Simulation summary

Formula  Space group  Case  Theory  Result  expt.
ScGaN2  Fd-3m  -  PBE  theoretical band-gap energy 1.36 eV  -
beta-LiAl  Fd-3m  -  PBEsol  lattice parameter along the a axis 6.340 angstrom  a = 6.37 Å (NaTl type, 300 K)
In3Al2AsSb4  Cm  Cd substituting for In (site 2 of 3), 1 in 9  MACE-MPA-0 (machine-learned potential)  energy of substitution 0.11 eV  -
Ga4PAs2Sb  Pmm2  -  PBEsol  shear modulus (VRH average) 41.66 GPa; polycrystalline Young's modulus (Hill) 103.7 GPa; maximum phonon frequency at Γ (simulation cell) 348.4 cm-1; Voigt-Reuss-Hill Poisson ratio ν_VRH 0.244; empirically predicted hardness H_V 6.291 GPa; speed of sound (longitudinal, polycrystalline) 4.876 km/s  -